Simulation summary

Compound & Symmetry & System & Method & Remark & Result \\
\hline
orthorhombic Hf5Ru6Sn & Immm, no. 71 & (001)-oriented surface, 20.4 Å thick & DFT-PBEsol & - & surface energy σ 2.7 J/m^2 \\
LaCrAs2 & R-3m & - & MACE-MPA-0 (machine-learned potential) & without LO-TO splitting & highest optical phonon frequency at Γ 228 cm-1 \\
hexagonal CsPbCO3F & P-6m2, no. 187 & silicon on the carbon site (SiC), sublattice concentration 1/6 & hybrid DFT (HSE06) & doubtful: the cell's symmetry or starting geometry may have kept it from a lower structure & energy of substitution -1.5 eV \\
tetragonal TaNbCrFe & P4mm, no. 99 & - & HISS & - & calculated band-gap energy 0.0 eV \\
orthorhombic TaIr & Pmma, no. 51 & calcium on the tantalum site (CaTa) (site 1 of 2), sublattice concentration 1/12 & PET-OMat-S (machine-learned potential) & - & energy of substitution 1.9 eV \\
scheelite YNbO4 & - & - & DFT-PBEsol & - & formation energy -3.3 eV/atom \\
CsB2TaO6 & Pmn21 & - & SCAN0 & - & calculated maximum gap around the Fermi energy 6.067 eV; calculated HOMO-LUMO gap 6.067 eV \\
tetragonal BaMgAg & I4/mmm, no. 139 & neutral magnesium vacancy defect (VMg), 30-atom supercell, referenced to the pure elements & DFT (r2SCAN) & - & ΔE_f 0.8 eV \\
tetragonal Co2Pt3Cu & P4/mmm, no. 123 & (101)-oriented surface, 7.8 Å thick & EAM (force field) & - & surface energy σ 2.6 J/m^2 \\
orthorhombic V5Ni & Cmmm, no. 65 & (010)-oriented surface, 6.0 Å thick & v2-sregTM & - & vacuum work function 4.9 eV \\
trigonal FrAg3S2 & P-3m1, no. 164 & chlorine on the sulfur site (ClS), sublattice concentration 1/12 & r2SCAN+D3(BJ)-ATM & - & net spin magnetization integrated over the cell 1 μ_B; largest local magnetic moment (spin contribution) 0.165 μ_B \\
TiMo3Si2C6 & P3m1 & Nb substituting for Ti, 1 in 4 & DFT (r2SCAN) & - & electronic DOS in a window of about ±0.4 eV centered on the Fermi energy 0.434 states/eV per atom \\
C15 TiCo2 & - & platinum on the cobalt site (PtCo), sublattice concentration 1/16 & DFT (r2SCAN) & - & electronic DOS in a window of about ±0.4 eV centered on the Fermi energy 1.329 states/eV per atom \\
monoclinic AsP & P2_1/m, no. 11 & ultrathin sheet, 2-layer slab & optB86b-vdW & - & ionisation energy 5.5 eV \\
tetragonal ScHf4Zn5 & P4/mmm, no. 123 & (110)-oriented surface, 4.6 Å thick & DFT-PBEsol & - & surface energy σ 1.9 J/m^2 \\
tetragonal W8Ru & I4/mmm, no. 139 & (100)-oriented surface, 9.4 Å thick & DFT (r2SCAN) & - & vacuum work function 4.2 eV \\